GGA-PBEsol predicts that TiAu4 (space group I4/m) has an atomic volume of 16.5 Å^3/atom.